Computed values

compound	space group	case	functional	remark	result
NaPO3	R-3c	-	PBEsol	doubtful; without LO-TO splitting	highest phonon wavenumber at q = 0 (without LO–TO splitting) 865 cm⁻¹
Pb2NbRuO6	P4/mmm	-	MACE-MPA-0 (machine-learned potential)	-	atomic volume 13.5 Å³ per atom
Hf7V	P-6m2	(0001) in-plane biaxial strain of +2%	PBEsol	doubtful	energy difference ΔE with respect to the unstrained lattice 9.059 meV/atom; average of the two in-plane principal stresses (tension taken as positive) 3.291 GPa
Pb3F5Br	Cmc21	at 4.5 GPa	SevenNet-l3i5 (machine-learned potential)	-	atomic volume 17.8 Å³ per atom
CdZrO3	R3c	-	HSE06@PBE	-	theoretical band gap Eg 4.16 eV
Ge2ScGa3S8	C222	-	RPBE	doubtful: it includes the strain energy of another functional's geometry	ΔHf -0.45 eV per atom
KAlF4	I-4m2	-	r2SCAN	doubtful	directionally averaged hole effective mass (harmonic mean) 3.574 m0
Al2NP	P3m1	(10-10) in-plane biaxial strain of -0.75%	r2SCAN	-	energy difference ΔE with respect to the unstrained lattice 1.392 meV/atom; average of the two in-plane principal stresses (tension taken as positive) -1.987 GPa
Ca2DyCoSb3	Pnma	-	PBE	-	atomic volume 27.6 Å³ per atom
orthorhombic InS	Pnnm	relaxed from the Pnnm structure	LDA	-	GH 22.11 GPa; polycrystalline Young's modulus (Hill) 56.82 GPa; ν_VRH 0.285; longitudinal wave speed cL in a polycrystal 3.655 km/s; polycrystalline transverse sound velocity 2.004 km/s
Bi3TeSe2	P-3m1	-1.5% biaxial strain in the (0001) plane	LDA	-	theoretical band gap Eg 0.00 eV
VWS2Se2	-	atomically thin sheet	r2SCAN	doubtful	E_vac − EF 5.88 eV